Computed values

rev-vdW-DF2//r2SCAN+rVV10 predicts that the removal of one surface atom as H2O(g) on pristine hexagonal-phase La2O3(0001) slab after HF adsorption at 5.8 per nm² (1.20 nm² supercell) (remark: not checked against measurements; a rebuilt layer, which a real surface needn't reach; an upper bound) has a removal energy (at the easiest site found, with any ligands taken from the surface) of 2.23 eV. ωB97M-V//ωB97X-D3(BJ) predicts that gaseous Fe(CO)3(OH2) (name: aquatricarbonyliron) (remark: not checked against measurements; unsure, as CCSD(T) disagrees; the double hybrid and the other functionals disagree; a ground state's spin is unsure) has an anion vertical detachment energy (the anion is in loosely held pieces) of 2.31 eV. binary-encounter-Bethe (BEB) theory on G0W0 levels//ωB97X-D3(BJ) gives gaseous TeMe(NHtBu) (name: (tert-butylamido)(methyl)tellurium) (remark: not checked against measurements) a total electron-impact ionization cross section at 50 eV of 22.8 Å², a total electron-impact ionization cross section at 70 eV of 23.5 Å², a total electron-impact ionization cross section at 100 eV of 22.4 Å², a total electron-impact ionization cross section at 200 eV of 17.2 Å², a total electron-impact ionization cross section at 500 eV of 9.84 Å² and a total electron-impact ionization cross section at 1000 eV of 5.90 Å². DD-r2SCAN gives a complex of a substitutional germanium impurity at the silicon site and a substitutional sulfur impurity at the carbon site (Ge_Si–S_C) in 4H-CSi (hh configuration (C at an h site, Si at an h site), magnetic moment 1 μB in charge state +1 and 0 μB in charge state 0) (remark: the pair isn't bound at some charges; from an extrapolated curve; such barriers missed their lab check, and real ones can be far lower) a classical capture barrier from the configuration-coordinate curves (hole capture at charge 0) of 2.42 eV. DFT-PBEsol predicts that the band of the bend of CH bonded to two C and Ru (the 6th highest in wavenumber of 6 such; 3 modes per cell) at the reacting site after the step RuCp2 → Ru(C5H5)* + C5H5* on uncovered (110) face of tungsten (1.1 nm² surface cell) (remark: not checked against measurements; the product may have lower forms) has an infrared intensity (per cell, field normal to the surface) of 50 km/mol. r2SCAN (VASP) gives Li in an interstitial site at the coherent twin boundary with (111) twin plane in AsB (F-43m) (rotation-type twin, total supercell charge +1) a Bader charge of Li (on the lowest site in the fault) of 0.8 e, a shortest Li-B distance (on the lowest site in the fault) of 2.119 Å, a Bader charge of Li (far from the fault) of 0.8 e and a shortest Li-B distance (far from the fault) of 2.117 Å. r2SCAN molecular dynamics gives a knocked-on boron atom in BN (h-BN structure, bonded to 3 N, 192-atom cell, 0 K, r2SCAN+rVV10 lattice parameters, PKA direction [-0.54 -0.46 1 0.4] in four-index notation, 43° off-bond, 0.8 Å impact parameter on the B atom 5.0 Å ahead) (remark: not checked against measurements; from the kinematics of one head-on collision with a free atom) a minimum Xe ion energy to give the threshold recoil (for any lasting damage) of 111 eV and a minimum electron energy to give the threshold recoil (for any lasting damage) of 135 keV. r2SCAN+rVV10 gives layered hexagonal (held flat) AlN with Y on 33.3% of the cation sites (clamped to the wurtzite phase's (0001) plane at +3% biaxial strain, one quasi-random Al32Y16N48 cell) (remark: not checked against measurements) a lattice constant a of 3.446 Å and a lattice constant c of 4.676 Å. DFT-r2SCAN predicts that an O atom (bonded to 3 In and 1 Zn; 3.07 Å from the defect) at an O vacancy (charge 0; the missing O was bonded to 2 In and 1 Zn; nearest metals In at 1.7 Å, In at 1.9 Å, Zn at 2.0 Å, Zn at 2.9 Å and Ga at 3.6 Å) in a-In–Ga–Zn–O with cation ratio In:Ga:Zn = 2:1:2 (remark: such values missed their lab check; a learned potential made the glass; the sign means little, as η is near 1) has a quadrupole coupling C_Q of ¹⁷O of -1.99 MHz and a field-gradient asymmetry η of 0.96. DD-r2SCAN predicts that B on Si's site next to a vacancy of Si in zinc-blende SiGe (F-43m) (an ordered alloy, net spin 1 μB at charge 0 and 2 μB at charge -1) (remark: the spin is unsure; such values missed their lab check) has a vertical emission energy if radiative (electron capture at charge 0) of 0.63 eV, a vertical photoionization energy (electron release from charge -1) of 0.83 eV, a vertical emission energy if radiative (hole capture at charge -1) of 0.27 eV and a vertical photoionization energy (hole release from charge 0) of 0.47 eV. ωB97M-V/C-PCM//B3LYP-D4 with no outer waters predicts that the aqueous half-reaction [VOF3(H2O)]⁻ + H2O + H⁺ + e⁻ ⇌ [VF3(OH)(H2O)2]⁻ (remark: the same calculation in ωB97M-V/SMD missed its lab check) has a standard reduction potential vs SHE of 0.21 V. DFT-HSE06 predicts that oxygen interstitial close to the amorphous HfO2/amorphous In2O3 interface (2.4 Å deep in amorphous HfO2 measured from interface 1, +2 state with 1 Hf and 2 O neighbours, -2 state with 2 Hf and 2 In neighbours) (remark: one site in one model; its depth differs with its charge) has a net spin moment (charge state +2) of 0.00 μB, a length of the O atom's shortest bond, to O (charge state +2) of 1.420 Å and an intrinsic atomic orbital (IAO) charge of the O atom (charge state +2) of -0.01 e. HSE06-D3(BJ)//r2SCAN+rVV10 predicts that the reaction Sc(Me2amd)* + F* + H(Me2amd)(g) → Sc(Me2amd)2* + HF(g) (Me2amd = N,N'-dimethylacetamidinate) at a top Sc atom (originally bonded to 6 F) on six-coordinated surface site of ScF3(100) (1.62 nm² supercell) (remark: not checked against measurements; a state may be metastable) has a reaction energy of the ligand's uptake of 0.94 eV. DFT-r2SCAN gives N interstitial at the a+c mixed threading dislocation core in AlN (P63mc) (b = 1/3⟨11-23⟩, line direction [0001], slip plane (1-100), lowest-energy core found, one defect every 10.0 Å along the line) (remark: this method missed its lab check in Si; the core shifts or is rebuilt, so it depends on the defects' spacing; may not be converged with the cell's size) a binding energy to the dislocation (positive if they attract, charge -1) of 4.76 eV, a binding energy to the dislocation (positive if they attract, charge +1) of 3.73 eV, a binding energy to the dislocation (positive if they attract, charge 0) of 4.13 eV and a binding energy to the dislocation (positive if they attract, charge -3) of 6.82 eV. G0W0@ωB97X-D3(BJ)//ωB97X-D3(BJ) gives gaseous CoH(cod) (name: (1,5-cyclooctadiene)hydridocobalt) (remark: not checked against measurements; a ground state's spin is unsure) a binding energy of occupied level 31 (counted from the highest, with levels of like energy grouped) of 24.9 eV and a binding energy of occupied level 32 (counted from the highest, with levels of like energy grouped) of 26.4 eV. DFT-HSE06 gives an O vacancy with added NH near the interface of SiO2 on Si(001) (model 2) (0.8 Å into the Si from interface 1) (remark: one site in one model; shallow levels aren't counted) a stable charge across the gap of Si of 0.00 e. ωB97M-V/SMD//B3LYP-D4 gives the Si–Ge oxidation reaction between HO2⁻ and the SiH2(GeH3)–GeH3 molecular cluster model of SiGe in aqueous solution (1 further explicit water, etchant at 1 mol/L, multistep oxidation) (remark: this method missed its lab check; with so few waters the separated reactants lie too high, so the etchant seems too reactive) an electronic energy of the reactant complex relative to the separated reactants of -17.1 kJ/mol, an electronic energy of the first transition state relative to the separated reactants (Si-O forms) of -22.9 kJ/mol, an electronic energy of the intermediate relative to the separated reactants (adduct) of -45.1 kJ/mol, an electronic energy of the second transition state relative to the separated reactants (Ge-O forms, Si-Ge breaks and O-O breaks) of -8.1 kJ/mol and an electronic energy of the product complex relative to the separated reactants of -472.1 kJ/mol. DFT-r2SCAN predicts that oxygen interstitial close to the amorphous Al2O3/amorphous InGaZnO4 interface (d = 6.0 Å from interface 2 into the a-InGaZnO4, bonded to 2 O (charge +2), bonded to 1 Ga, 3 In and 1 Zn (charge -2)) (remark: one site in one model; shallow levels aren't counted; includes a wider rearrangement of the stack; the defect moves or rebonds away from this site) has a stable charge with the Fermi level at the VBM of amorphous InGaZnO4 of 2 e and a stable charge with the Fermi level at the CBM of amorphous InGaZnO4 of -2 e. binary-encounter-Bethe (BEB) theory on G0W0 levels//ωB97X-D3(BJ) gives gaseous LaCl2(OMe) (name: dichloro(methoxo)lanthanum) (remark: not checked against measurements) a peak total electron-impact ionization cross section of 17.6 Å² and an electron energy at the peak of the ionization cross section of 70 eV. r2SCAN+rVV10 predicts that the band of the bend of OH bonded to Sn (the lower in wavenumber of 2 such; 2 modes per cell) at the reacting site before the step Sn-O-H* + HfCl4 → Sn-O-HfCl3* + HCl (earlier: SnCl4 binds at O-H and loses Cl as HCl, then H2O replaces the grafted group's Cl with OH, releasing HCl (three times)) on (101)-oriented alpha-cristobalite SiO2 with 4.9 Q3 Si-OH surface sites per nm² (1.6 nm² surface cell) (remark: such values missed their lab check in r2SCAN+rVV10) has a harmonic wavenumber (intensity-weighted mean) of 881 cm-1. r2SCAN+rVV10 predicts that a C atom (bonded to O and Mo, and to O and 2 Cu of the surface) of intact adsorbed Mo(CO)6 on pristine Cu2O(111) (surface coverage 0.81 nm⁻²) (remark: another termination may be more stable; the surface is metastable, as it has a lower form; partly dissociated, with a bond stretched by over 18%; includes a rearrangement of the slab; a bond of the surface opens) has a bond length C-O of 1.27 Å, a bond length C-Mo of 2.43 Å, a bond length C-O (to the surface) of 1.32 Å, a shortest bond length C-Cu (to the surface) of 2.00 Å, a longest bond length C-Cu (to the surface) of 2.34 Å and a height above the adsorbate-free surface's top heavy atom of 0.3 Å. DFT-HSE06 predicts that a complex of a substitutional beryllium impurity at the gallium site and a missing nitrogen atom (Be_Ga–v_N) in wurtzite GaN (P63mc) (charge +1, spin 1/2, about C3v symmetry, nucleus: N with 1 Be at 1.71 Å and 3 Ga at 1.94 to 1.97 Å, 3.3 Å from the atom with the most spin, mean of 3 alike) (remark: this charge is never the stable one) has a principal ¹⁴N hyperfine value (smallest in size) of 1.11 MHz, a principal ¹⁴N hyperfine value (middle in size) of 1.12 MHz, a principal ¹⁴N hyperfine value (largest in size) of 2.18 MHz and a core-polarization part of the isotropic ¹⁴N hyperfine coupling of -0.25 MHz. DFT-r2SCAN gives a Ga atom (bonded to 5 O; 3.54 Å from the defect) at interstitial H (charge +1; as a hydroxyl; nearest metals Ga at 2.4 Å, Ga at 2.5 Å, Ga at 2.6 Å, In at 2.8 Å and Zn at 2.8 Å) in a-In–Ga–Zn–O with cation ratio In:Ga:Zn = 2:3:1 (remark: such values missed their lab check; a learned potential made the glass; the sign means little, as η is near 1) a quadrupole coupling C_Q of ⁷¹Ga of 16.3 MHz and a field-gradient asymmetry η of 0.95. RPBE//r2SCAN+rVV10 gives a neutral Al atom on Si's site in clean strained-Si (001) surface (2×1, +3.0% in-plane strain) (2.51 nm² supercell) (remark: r2SCAN+rVV10 missed its lab check; a bare dimer is flat rather than buckled in some state; a structure isn't fully relaxed; includes a rearrangement of the surface; on this stretched face a flat dimer may be lower; the reference has a trapped carrier, so it depends on that one's depth) a segregation energy from the ninth atomic layer to the third atomic layer (under a dimer row) (negative if favourable) of -0.82 eV and a segregation energy from the ninth atomic layer to the fourth atomic layer (under a dimer row) (negative if favourable) of -1.20 eV. DFT-r2SCAN gives the 96 O atoms in a-In–Ga–Zn–O with cation ratio In:Ga:Zn = 1:3:2 (defect-free, melt-quenched sample 8) (remark: not checked against measurements; a learned potential made the glass) a mean initial-state O 1s binding-energy shift (of the 14 bonded to 1 In and 2 Ga, relative to the mean of all) of 0.05 eV, a mean initial-state O 1s binding-energy shift (of the 6 bonded to 1 In, 2 Ga and 1 Zn, relative to the mean of all) of 0.02 eV, a mean initial-state O 1s binding-energy shift (of the 9 bonded to 1 In, 1 Ga and 1 Zn, relative to the mean of all) of -0.33 eV, a mean initial-state O 1s binding-energy shift (of the 9 bonded to 1 In, 1 Ga and 2 Zn, relative to the mean of all) of 0.18 eV and a mean initial-state O 1s binding-energy shift (of the 4 bonded to 1 In and 2 Zn, relative to the mean of all) of -0.58 eV. PBE0-D3(BJ)//ωB97X-D3(BJ) gives the gas-phase dissociative ionization e⁻ + CoFCl(tmeda) → CoF(tmeda) + Cl⁺ + 2 e⁻ (tmeda: tetramethylethylenediamine) (remark: not checked against measurements) a thermochemical threshold energy at 0 K of 17.58 eV. harmonic transition-state theory on optB88-vdW//rev-vdW-DF2 predicts that HCOOH* → CHOH* + O* on Ru(0001) at a TMM precoverage of 2.9 nm⁻² (1.02 nm² cell, tmm: trimethylenemethane) (remark: the same calculation in rev-vdW-DF2 missed its lab check on clean surfaces' barriers; an adsorbed state may be short-lived; the barrier may be too high, as the path starts above the reactants' lowest state) has a log10 of the backward rate constant in s⁻¹ (300 °C, per site at unit coverages) of 3.0. DD-r2SCAN gives a complex of a substitutional silver impurity at the zinc site and a missing zinc atom (Ag_Zn–v_Zn) in B4 OZn (minimum-energy configuration at every charge state) (remark: not checked against measurements) a transition level above valence band (0/-1) of 1.20 eV, a pressure coefficient of the transition level's height above the valence band (0/-1) of -10 meV/GPa and a pressure coefficient of the transition level's depth below the conduction band (0/-1) of 26 meV/GPa. HSE06-D3(BJ)//r2SCAN+rVV10 gives the reaction In (adatom) + Si (top layer) → In (top layer) + Si (adatom) (an adatom's exchange into the top layer) on clean Si(001)-2×1 (2.36 nm² cell) (remark: not checked against measurements; its electronic state is in doubt) a reaction energy of 0.83 eV. RPBE//r2SCAN+rVV10 predicts that the reaction AsH3(g) + CH3* → AsH2* + CH4(g) (exchange with a surface group; the molecule's H atom bonds to the surface group's C atom, and the rest of the molecule stays on the surface) at a surface Ga atom on otherwise clean GaSb(110) (a neighbouring Sb bears H, 1.58 nm² cell) (remark: not checked against measurements) has an adsorption energy before reaction (negative if bound) of -0.03 eV, a reaction energy (from the separated reactants to the separated products) of -0.87 eV, a reaction energy (from the separated reactants to the adsorbed products, before desorption) of -0.73 eV and a desorption energy of the gaseous product of -0.13 eV. HSE06 on r2SCAN geometries predicts that an O atom (bonded to 1 Ga and 3 Zn; 2.94 Å from the defect) at an O vacancy holding two H (charge 0; as two H on metals; the missing O was bonded to 4 Zn; nearest metals Zn at 1.8 Å, Zn at 2.1 Å, Zn at 2.4 Å, Zn at 2.8 Å and Ga at 3.4 Å) in a-In–Ga–Zn–O with cation ratio In:Ga:Zn = 1:3:6 (remark: such values missed their lab check; a learned potential made the glass; the sign means little, as η is near 1) has a quadrupole coupling C_Q of ¹⁷O of -2.18 MHz. DFT (LDA) predicts that perovskite SrZrO3 with 1 Al for Zr and 1 interstitial H in 8 formula units (lowest arrangement found, stress-free, space group P1, pseudocubic axes a ≤ b ≤ c) (remark: not checked against measurements; the cell is polar, so this may be a frozen ferroelectric's response; includes local shifts around the defects) has an ionic polarization from formal charges of 1.4 μC/cm².